{"formula": "monoclinic HfO2", "sg": "P21/c", "case": "Ti on Hf's site next to interstitial Li, charge -1, spin 1, about C1 symmetry, nucleus: Ti with 7 O at 2.09 to 2.38 Å and 1 Li at 2.31 Å, part of the defect and with the most spin", "xc": "PBEsol on HSE06 geometries", "remark": "not checked against measurements; the sign means little, as η is near 1", "quadrupole coupling eQVzz/h of ⁴⁷Ti [MHz]": 22.4}
{"formula": "rutile TiO2", "case": "Al_Ti–H_i complex, charge -1, spin 1/2, about C1 symmetry, nucleus: Ti with 6 O at 1.97 to 2.04 Å, with the most spin", "xc": "r2SCAN on HSE06 geometries", "remark": "not checked against measurements", "quadrupole coupling eQVzz/h of ⁴⁷Ti [MHz]": 12.7}